PBEsol at r2SCAN's lattice predicts that N_Si-O_i in elemental silicon (Si) (charge +1, Cs symmetry, local vibrational mode: the highest of 3, an asymmetric Si-O-Si stretch) has a harmonic vibrational frequency (64-site supercell, single k-point) of 1057 cm-1.
DFT-PBEsol predicts that the band of the O-H stretch of hydrogen-bonded OH bonded to Si (the higher in wavenumber of 2 such; one mode per cell) at the reacting site after the step O-SiH2I* + H2O → O-SiH2(OH)* + HI (earlier: SiH2I2 binds at O-H and loses I as HI) on low-cristobalite SiO2(101) (single-silanol coverage: 4.9 nm⁻²) (slab model with a cell area of 1.6 nm²) (remark: such values missed their lab check in r2SCAN+rVV10; the product may have lower forms) has a vibrational frequency in the harmonic approximation of 3361 cm-1.
r2SCAN+rVV10 gives the band of the twist of NH2 bonded to Hf and Si (one mode per cell) at the reacting site after the step N-H* + Hf(NEtMe)4 → N-Hf(NEtMe)3* + HNEtMe on β-Si3N4(0001) with surface densities of 6.0 nm⁻² for NH2 and 6.0 nm⁻² for NH (slab model with a cell area of 1.5 nm²) (remark: such values missed their lab check in r2SCAN+rVV10; the product may have lower forms) a vibrational frequency in the harmonic approximation of 944 cm-1.
HSE06 at r2SCAN's lattice gives Si_Hf-Sr_Hf in baddeleyite-type hafnium dioxide (charge -2, C1 symmetry, local vibrational mode: the highest of 3, mainly a stretch of O-Si) (remark: its lab check passed, but had no case like this) a vibrational frequency in the harmonic approximation of 987 cm-1.
r2SCAN+rVV10 predicts that the band of the bend of GeH bonded to three Ge (2 modes per cell) at the reacting site before the step PH3(g) → PH2* + H* (at two bonded surface atoms (bare Ge and bare Ge)) on otherwise hydrogen-covered germanium (110) face (slab model with a cell area of 1.4 nm²) has an intensity-weighted centroid of the harmonic frequencies of 578 cm-1 and a harmonic vibrational frequency upon H-to-D isotopic substitution of 412 cm-1.